DFT results

With TM, we obtain for the Sc6TeO12(10-11) surface (R-3, #148) (11.8 Å film) (remark: doubtful: the result may have an error that comes from the set-up or the analysis) an electron affinity of 3.40 eV.

With DFT-PBEsol, we obtain for the (010) surface of WSb2S (C2/m) (6.4 Å film) a surface energy of 1.00 J/m2.